Formula	Space group	Theory	Theoretical smallest direct gap [eV]
LaO7ScSi2	C2	PBE	4.893